DFT results

HISS predicts that LaGe2TaO8 (I-4, no. 82) has a calculated largest energy gap near the Fermi level of 5.673 eV and a calculated E_LUMO − E_HOMO of 5.673 eV.
When Ga0.8Al0.2As (alloy, F-43m) is measured, the band gap is 1.76 eV (film, low temperature, -400 mV bias, photocurrent onset). MS2 predicts that a neutral As_Ga center (site 4 of 4) in ordered Ga0.8Al0.2As (Cm, no. 8) (cell size N_atoms = 30) (remark: doubtful) has a calculated largest energy gap near the Fermi level of 0.512 eV.
hybrid DFT (HSE06) predicts that a Sn_Sb center in La2Cd2PSbO2 (P4mm, no. 99) (sublattice concentration 1/4) (remark: doubtful) has a calculated largest energy gap near the Fermi level of 0.548 eV and a total spin magnetic moment of the cell of 1 Bohr magnetons.
LDA+U gives an Os_Ru center in half-Heusler VRuSb (sublattice concentration 1/8) a calculated largest energy gap near the Fermi level of 0.577 eV and a calculated E_LUMO − E_HOMO of 0.577 eV.